1. AlAs3GaIn3Sb2 (space group Cm, #8): HSE06 (remark: doubtful: it includes the strain energy of another functional's geometry) ΔE_mix vs. R3m Ga4AlAs3Sb2 and R3m In4AlAs3Sb2 10.71 meV/atom